When a Ga atom (neighbours O at 1.85, 1.86 and 1.93 Å; H at 1.54 Å; nearest metal Ga at 3.03 Å; 1.54 Å from the defect) at an O vacancy holding one H (charge -1; as H on metal; the missing O was bonded to 1 Ga and 3 Zn; nearest metals Zn at 1.8 Å, Zn at 1.9 Å, Zn at 1.9 Å, Ga at 2.3 Å and Zn at 3.2 Å) in amorphous Ga-Zn-O with Ga:Zn = 1:2 is calculated with LAK ΔSCF on r²SCAN geometries (remark: not checked against measurements; a learned potential made the glass; metals trap two of the electrons, and in HSE06 such forms are almost never as stable as charge +1; without the cell's charged background, about 0.2 eV higher per unit of positive charge), the gallium 2p core-level binding energy minus its mean value in the film without defects is -0.33 eV.
When a Ga atom (neighbours O at 1.84, 1.85 and 1.91 Å; H at 1.64 Å; nearest metal Zn at 2.71 Å; 1.64 Å from the defect) at an O vacancy holding one H (charge +1; as H on metal; the missing O was bonded to 2 In and 1 Ga; nearest metals Ga at 1.9 Å, In at 2.3 Å, In at 2.3 Å, Zn at 3.0 Å and In at 3.7 Å) in a-InGaZnO (In:Ga:Zn = 1:2:1) is calculated with LAK ΔSCF on r²SCAN geometries (remark: not checked against measurements; a learned potential made the glass; without the cell's charged background, about 0.2 eV higher per unit of positive charge), the gallium 2p core-level binding energy minus its mean value in the film without defects is 0.18 eV.
We ran LAK ΔSCF on r²SCAN geometries on the nearest metal to an H on metal at an O vacancy holding one H (charge +1) in amorphous In-Ga-O with In:Ga = 1:5 (remark: not checked against measurements; a learned potential made the glass; without the cell's charged background, about 0.2 eV higher per unit of positive charge; some sites aren't minima in HSE06; some sites include a lasting rearrangement of the glass) and found that its mean Ga 2p core-level binding-energy shift over 24 Ga sites (relative to the Ga mean in the defect-free film) is 0.09 eV, its ΔEB(Ga 2p) relative to the Ga average in the defect-free film (minimum of 24 Ga sites) is -0.51 eV, its highest Ga 2p core-level shift among 24 Ga sites, relative to the mean Ga 2p binding energy of the defect-free film is 0.84 eV, its Ga 2p XPS binding energy shift from the gallium average of the defect-free film, mean of the 16 sites coordinated to 3 O and 1 H is 0.07 eV and its Ga 2p XPS binding energy shift from the gallium average of the defect-free film, mean of the 8 sites coordinated to 4 O and 1 H is 0.11 eV.
When a Ga atom (with a share of the trapped electrons; neighbours O at 1.89, 1.89 and 1.92 Å; nearest metal Ga at 2.51 Å; 1.46 Å from the defect) at an O vacancy (charge 0; the missing O was bonded to 2 Ga and 1 Zn; nearest metals Ga at 1.5 Å, Ga at 1.6 Å, Zn at 3.3 Å, Ga at 3.3 Å and Ga at 3.5 Å) in amorphous Ga-Zn-O with Ga:Zn = 2:1 is calculated with LAK ΔSCF on r²SCAN geometries (remark: not checked against measurements; a learned potential made the glass), the gallium 2p core-level binding energy minus its mean value in the film without defects is -0.67 eV.
We ran PBEsol ΔSCF on HSE06 geometries on a Ga atom (bonded to 5 O at 1.90 to 2.04 Å; 2.2 Å from the defect's centre; 2.3 Å into the β-Ga2O3 from the interface) at an O vacancy (charge +2; 0.8 Å into the β-Ga2O3 from the interface) in a stack of β-Ga2O3(-201) capped with amorphous Al2O3 (remark: atoms' shifts narrowly missed their lab check; one small model of the interface; the glass has partly ordered; includes a wider rearrangement of the stack) and found that its Ga 2p CLS vs. the mean Ga 2p line in pristine β-Ga2O3 is 0.79 eV, its initial-state part of the Ga 2p shift (relative to the mean line inside the β-Ga2O3 without the defect) is 0.83 eV and its final-state (screening) part of the Ga 2p shift (relative to the mean line inside the β-Ga2O3 without the defect) is -0.04 eV.
When a Ga atom (neighbours O at 1.82, 1.83 and 1.88 Å; H at 1.67 Å; nearest metal Ga at 2.78 Å; 1.67 Å from the defect) at an O vacancy holding one H (charge -1; as H on metal; the missing O was bonded to 2 In and 2 Ga; nearest metals Ga at 1.7 Å, Ga at 1.9 Å, In at 2.9 Å, In at 3.4 Å and In at 3.4 Å) in a-InGaZnO (In:Ga:Zn = 3:2:1) is calculated with LAK ΔSCF on r²SCAN geometries (remark: not checked against measurements; a learned potential made the glass; it may ionize in a larger cell; metals trap two of the electrons, and in HSE06 such forms are almost never as stable as charge +1; includes a lasting rearrangement of the glass; without the cell's charged background, about 0.2 eV higher per unit of positive charge), the gallium 2p core-level binding energy minus its mean value in the film without defects is 0.61 eV.
We ran r²SCAN ΔSCF on a Ga atom (with a share of the trapped electrons; neighbours O at 1.92, 1.94 and 1.95 Å; nearest metal Ga at 2.68 Å; 1.64 Å from the defect) at an O vacancy (charge 0; the missing O was bonded to 3 Ga; nearest metals Ga at 1.5 Å, Ga at 1.6 Å, Ga at 2.6 Å, In at 3.1 Å and Ga at 3.4 Å) in amorphous In-Ga-O with In:Ga = 1:2 (remark: not checked against measurements; a learned potential made the glass) and found that its gallium 2p core-level binding energy minus its mean value in the film without defects is -0.67 eV.
We ran HSE06 ΔSCF on a Ga atom (bonded to 5 O at 1.88 to 2.05 Å; 3.1 Å from the defect's centre; 3.5 Å into the amorphous In3GaZn2O8 from the interface) at an O vacancy with added 2 H (charge +4; 2.1 Å into the amorphous In3GaZn2O8 from the interface) in a stack of a-HfO2 on a-In3GaZn2O8 (remark: atoms' shifts narrowly missed their lab check; one small model of the interface; includes a wider rearrangement of the stack; the passivant doesn't stay bonded at the defect) and found that its change in the same atom's Ga 2p binding energy on introducing the defect is 0.76 eV.
We ran HSE06 ΔSCF on a Ga atom (bonded to 2 N at 1.89 to 1.94 Å and 1 Ga at 2.46 Å; 2.8 Å from the defect's centre; 1.9 Å into the GaN from the interface) at an N vacancy with added 2 H (charge +3; 0.3 Å into the amorphous SiO2 from the interface) in a stack of SiO2 on GaN(1-100) (remark: atoms' shifts narrowly missed their lab check; one small model of the interface; atoms move off their sites; the passivant doesn't stay bonded at the defect; a lower structure may be missing) and found that its change in the same atom's Ga 2p binding energy on introducing the defect is 0.87 eV.
We ran HSE06 ΔSCF on r²SCAN geometries on a Ga atom (neighbours O at 1.75, 1.78 and 1.83 Å; nearest metal Ga at 3.16 Å; 2.06 Å from the defect) at an O vacancy (charge +2; the missing O was bonded to 2 In and 1 Ga; nearest metals In at 1.7 Å, Ga at 2.1 Å, In at 2.5 Å, Ga at 2.8 Å and Zn at 3.0 Å) in a-InGaZnO (In:Ga:Zn = 2:3:1) (remark: not checked against measurements; a learned potential made the glass; includes a lasting rearrangement of the glass; without the cell's charged background, about 0.2 eV higher per unit of positive charge) and found that its gallium 2p core-level binding energy minus its mean value in the film without defects is 1.19 eV.
We ran HSE06 ΔSCF on r²SCAN geometries on a Ga atom (with a share of the trapped electrons; neighbours O at 1.84, 1.91 and 1.91 Å; nearest metal In at 2.64 Å; 1.71 Å from the defect) at an O vacancy with one H 2.2 Å away (charge -1; as H on metal; the missing O was bonded to 1 In, 1 Ga and 1 Zn; the metals nearest to the vacant site are In at 1.6 Å, Ga at 1.7 Å, Zn at 2.5 Å, Zn at 2.7 Å and Ga at 3.7 Å) in a-InGaZnO4 (remark: not checked against measurements; a learned potential made the glass; metals trap two of the electrons, and in HSE06 such forms are almost never as stable as charge +1; without the cell's charged background, about 0.2 eV higher per unit of positive charge) and found that its gallium 2p core-level binding energy minus its mean value in the film without defects is -0.14 eV.
When a Ga atom (neighbours O at 1.85, 1.86, 1.89 and 1.93 Å; nearest metal Ga at 2.87 Å; 2.38 Å from the defect) at interstitial H (charge +1; as a hydroxyl; nearest metals Ga at 2.4 Å, Ga at 2.6 Å, In at 2.6 Å, Zn at 2.8 Å and In at 3.3 Å) in a-InGaZnO (In:Ga:Zn = 1:4:1) is calculated with LAK ΔSCF on r²SCAN geometries (remark: not checked against measurements; a learned potential made the glass; includes a lasting rearrangement of the glass; without the cell's charged background, about 0.2 eV higher per unit of positive charge), the gallium 2p core-level binding energy minus its mean value in the film without defects is 0.38 eV.
We ran LAK ΔSCF on r²SCAN geometries on a Ga atom (neighbours O at 1.84, 1.84 and 1.87 Å; H at 1.55 Å; nearest metal Ga at 2.78 Å; 1.55 Å from the defect) at an O vacancy holding two H (charge 0; as two H on metals; the missing O was bonded to 3 Ga; nearest metals Ga at 1.7 Å, Ga at 1.9 Å, Ga at 2.3 Å, Ga at 3.3 Å and Ga at 3.4 Å) in amorphous Ga-Zn-O with Ga:Zn = 5:1 (remark: not checked against measurements; a learned potential made the glass) and found that its gallium 2p core-level binding energy minus its mean value in the film without defects is -0.13 eV.
We ran r²SCAN ΔSCF on a Ga atom (with a share of the trapped electrons; neighbours O at 1.91, 1.95 and 2.02 Å; nearest metal In at 2.67 Å; 4.46 Å from the defect) at interstitial H (charge -1; as a hydroxyl; nearest metals Ga at 2.3 Å, Ga at 2.5 Å, In at 2.5 Å, In at 3.2 Å and In at 3.2 Å) in amorphous In-Ga-O with In:Ga = 1:1 (remark: not checked against measurements; a learned potential made the glass; metals trap two of the electrons, and in HSE06 such forms are almost never as stable as charge +1; includes a lasting rearrangement of the glass; without the cell's charged background, about 0.2 eV higher per unit of positive charge) and found that its gallium 2p core-level binding energy minus its mean value in the film without defects is -0.48 eV.